A surface O atom (bonded to 3 Hf; 2.8 Å below the surface's top heavy atom; one of 9 alike) of chlorinated monoclinic HfO2(-111), with 2.3 terminal Cl and 6.9 bridging Cl per nm² was studied in r2SCAN+rVV10, where its length of the shortest oxygen–hafnium bond equals 2.06 Å and its distance from O to its farthest bonded Hf neighbor equals 2.13 Å.